Calculated properties

compound	space group	theory	shear modulus [GPa]	Young's modulus [GPa]	experiment
tetragonal Li2HgSnTe4	I-4	DFT (r2SCAN)	11	28	-
ScHfTi2N4	P63mc	DFT (r2SCAN)	183	447	-
trigonal Hf2CS2	P-3m1	DFT (r2SCAN)	26	65	-
CaScMg7Sn	P4/mmm	DFT (r2SCAN)	19	47	-
triclinic Cs16Li16Co7O28(BO3)F	P1	r2SCAN+U	18	48	-
Pd3Cu	P-3m1	DFT (r2SCAN)	56	152	-
cubic Rb8Na3InAl4F24	Pm-3m	DFT (r2SCAN)	22	57	-
hexagonal Ru3Ge	P6_3/mmc	DFT (r2SCAN)	60	166	-
hexagonal ErMgPd	P-62m	DFT (r2SCAN)	19	53	-
tetragonal LaSn	I4_1/amd	DFT (r2SCAN)	23	61	-
orthorhombic CuAl7Ta16O48	Cmmm	DFT (r2SCAN)	121	310	-
orthorhombic SrIrO4	Pnma	DFT (r2SCAN)	28	75	-
4H-ZnS	P63mc	DFT (r2SCAN)	36	93	ZnS (sphalerite, F-43m): shear modulus = 32.3 GPa; ZnS (zincblende, F-43m): Young's modulus = 75 GPa
orthorhombic HgZn3Te4	Pmc2_1	r2SCAN+rVV10	21	54	-
orthorhombic SrPdCu	Imma	r2SCAN+rVV10	30	80	-
tetragonal LaBiO	P4/nmm	r2SCAN+rVV10	27	70	-
monoclinic CuHg2InSe4	Cm	r2SCAN+rVV10	16	44	-
MgTaOsIr	F-43m	DFT (r2SCAN)	143	360	-
CuSi2N3	Cc	DFT (r2SCAN)	127	322	-
TiTa3Hg	P4/nmm	DFT (r2SCAN)	49	132	-
orthorhombic Cd5Ga6O14	Cmc2_1	DFT (r2SCAN)	35	94	-
Ta3RhGe2C	Fd-3m	DFT (r2SCAN)	117	302	-
tetragonal Co8Ir	I4/mmm	DFT (r2SCAN)	104	269	-
tetragonal CdAl2SiSb4	I-42m	r2SCAN+rVV10	29	75	-